Calculated properties

spinel HgAl2S4, hydrogen in an interstitial position
functional: a hydrogen-like model (on r2SCAN's band mass)
interstitial hydrogen's donor level below the conduction-band bottom: 0.01 eV
defect's deepest level, from the nearer band edge: 0.01 eV

ordered In0.5Al0.5Cl2 in I41/a, hydrogen in an interstitial position
functional: r2SCAN+rVV10, against HSE06's band edges
interstitial hydrogen's donor level below the conduction-band bottom: 2.82 eV
defect's acceptor level, above the valence-band top: 1.98 eV
defect's deepest level, from the nearer band edge: 1.98 eV

ThSnI6 in P-31c, hydrogen in an interstitial position
functional: r2SCAN+rVV10, against HSE06's band edges
interstitial hydrogen's donor level below the conduction-band bottom: 2.31 eV
defect's acceptor level, above the valence-band top: 1.06 eV
defect's deepest level, from the nearer band edge: 1.06 eV

SrHgO2 in R-3m, hydrogen in an interstitial position
functional: r2SCAN+rVV10, against HSE06's band edges
interstitial hydrogen's donor level below the conduction-band bottom: 1.72 eV

TaNbV2O10 in P21/c, hydrogen in an interstitial position
functional: r2SCAN+rVV10, against HSE06's band edges
interstitial hydrogen's donor level below the conduction-band bottom: 0.19 eV
defect's deepest level, from the nearer band edge: 0.19 eV

Li2PdF4 in P21/c, interstitial H
functional: r2SCAN+rVV10, against HSE06's band edges
interstitial hydrogen's donor level below the conduction-band bottom: 1.45 eV
defect's acceptor level, above the valence-band top: 1.15 eV
defect's deepest level, from the nearer band edge: 1.15 eV

BaAl2S4 in Cccm, hydrogen in an interstitial position
functional: r2SCAN, against HSE06's band edges
interstitial hydrogen's donor level below the conduction-band bottom: 2.20 eV
defect's acceptor level, above the valence-band top: 2.63 eV
defect's deepest level, from the nearer band edge: 2.20 eV

BaHgO2 in R-3m, hydrogen in an interstitial position
functional: r2SCAN+rVV10, against HSE06's band edges
interstitial hydrogen's donor level below the conduction-band bottom: 1.82 eV

SrGeTeO6 in P312, hydrogen in an interstitial position
functional: r2SCAN, against HSE06's band edges
interstitial hydrogen's donor level below the conduction-band bottom: 0.92 eV
defect's acceptor level, above the valence-band top: 4.46 eV
defect's deepest level, from the nearer band edge: 0.92 eV

K3Br2Cl in P-3m1, hydrogen in an interstitial position
functional: r2SCAN, against HSE06's band edges
interstitial hydrogen's donor level below the conduction-band bottom: 2.49 eV
defect's acceptor level, above the valence-band top: 3.64 eV
defect's deepest level, from the nearer band edge: 2.49 eV

spinel CdAl2S4, hydrogen in an interstitial position
functional: r2SCAN+rVV10, against HSE06's band edges
interstitial hydrogen's donor level below the conduction-band bottom: 1.13 eV
defect's acceptor level, above the valence-band top: 2.40 eV
defect's deepest level, from the nearer band edge: 1.13 eV

Rb4GeO4 in C2/c, hydrogen in an interstitial position
functional: r2SCAN, against HSE06's band edges
interstitial hydrogen's donor level below the conduction-band bottom: 1.12 eV
defect's acceptor level, above the valence-band top: 3.01 eV
defect's deepest level, from the nearer band edge: 1.12 eV